{"compound": "ordered Hf0.5Ti0.5Cr2", "space_group": "Pmma", "system": "ε_[100] = -4.5%, uniaxial", "method": "HSE06", "density of states N(E) averaged over approximately E_F ± 0.4 eV [states/eV per atom]": 0.445, "E_strain [meV atom⁻¹]": 18.28, "σ (uniaxial, tension positive) [GPa]": -8.841}
{"compound": "MnPbSb2O8", "space_group": "Cmmm", "system": "fixed MnSnSb2O8 cell", "method": "GGA-PBEsol", "density of states N(E) averaged over approximately E_F ± 0.4 eV [states/eV per atom]": 0.236, "electron spin polarization in an energy window around E_F [%]": 6.33, "largest local spin magnetic moment μ_spin [μ_B]": 2.699}
{"compound": "Pd2Cu7Sn3", "space_group": "P3m1", "method": "LDA", "density of states N(E) averaged over approximately E_F ± 0.4 eV [states/eV per atom]": 0.262}
{"compound": "indium monoantimonide", "space_group": "Cmcm", "method": "WC", "density of states N(E) averaged over approximately E_F ± 0.4 eV [states/eV per atom]": 0.419}
{"compound": "niobium(IV) selenide", "space_group": "Pa-3", "method": "GFN1-xTB (tight binding)", "density of states N(E) averaged over approximately E_F ± 0.4 eV [states/eV per atom]": 2.273, "isotropic shear modulus μ (Hill approximation) [GPa]": 23.31, "Hill Young's modulus E_H [GPa]": 62.37, "energy relative to the 2H phase [meV atom⁻¹]": 9.20, "VRH Poisson's ratio": 0.338, "longitudinal wave speed c_L in a polycrystal [km s⁻¹]": 3.647}
{"compound": "In6NSb2PAs2", "space_group": "Cm", "system": "+2.4% biaxial strain in the (001) plane", "method": "HSE06", "density of states N(E) averaged over approximately E_F ± 0.4 eV [states/eV per atom]": 0.075, "E_strain [meV atom⁻¹]": 8.790, "mean biaxial stress (tension positive) [GPa]": 2.126}
{"compound": "Au2Cu2SnBi", "space_group": "Cmmm", "method": "r²SCAN", "density of states N(E) averaged over approximately E_F ± 0.4 eV [states/eV per atom]": 0.335}
{"compound": "Ga2B4N5Sb", "space_group": "P3m1", "method": "r²SCAN", "density of states N(E) averaged over approximately E_F ± 0.4 eV [states/eV per atom]": 0.175}
{"compound": "Cu4PbSiS4Se2", "space_group": "Cm", "system": "-3.6% (001) biaxial strain", "method": "TASK", "density of states N(E) averaged over approximately E_F ± 0.4 eV [states/eV per atom]": 0.328}
{"compound": "Hf4MoS8Te2", "space_group": "P3m1", "method": "r2SCAN+rVV10", "density of states N(E) averaged over approximately E_F ± 0.4 eV [states/eV per atom]": 0.294, "isotropic shear modulus μ (Hill approximation) [GPa]": 25.41, "Hill Young's modulus E_H [GPa]": 61.87, "stiffness matrix element C11 [GPa]": 130.2, "stiffness matrix element C12 [GPa]": 24.64, "stiffness matrix element C13 [GPa]": 9.44}
{"compound": "Sr8InN4", "space_group": "R-3m", "method": "r²SCAN", "density of states N(E) averaged over approximately E_F ± 0.4 eV [states/eV per atom]": 0.408}
{"compound": "Au12Zn3Sn", "space_group": "P4/mmm", "method": "r²SCAN", "density of states N(E) averaged over approximately E_F ± 0.4 eV [states/eV per atom]": 0.314}
{"compound": "V4CdO10", "space_group": "Amm2", "method": "r²SCAN", "density of states N(E) averaged over approximately E_F ± 0.4 eV [states/eV per atom]": 0.207, "electron spin polarization in an energy window around E_F [%]": 88.01, "largest local spin magnetic moment μ_spin [μ_B]": 0.699}
{"compound": "Ti3VO8", "space_group": "Immm", "method": "GGA-PBEsol", "density of states N(E) averaged over approximately E_F ± 0.4 eV [states/eV per atom]": 0.307, "electron spin polarization in an energy window around E_F [%]": 79.01, "largest local spin magnetic moment μ_spin [μ_B]": 0.715}
{"compound": "Ba5Ga6", "space_group": "P-6m2", "method": "WC", "density of states N(E) averaged over approximately E_F ± 0.4 eV [states/eV per atom]": 0.624}
{"compound": "Cu2WS5", "space_group": "C2/m", "method": "GGA-PBEsol", "density of states N(E) averaged over approximately E_F ± 0.4 eV [states/eV per atom]": 0.446}